compound	space group	case	theory	remark	shortest Ga–N bond in the dislocation core [Å]	largest Ga–N bond distance in the core region [Å]
GaN	P63mc	a+c mixed-character threading dislocation, b = 1/3⟨11-23⟩, line direction [0001], slip plane (1-100), lowest-energy core found, dislocation dipole with 17 Å core separation	r²SCAN	not checked against measurements; microscopy shows another core structure	1.84	2.31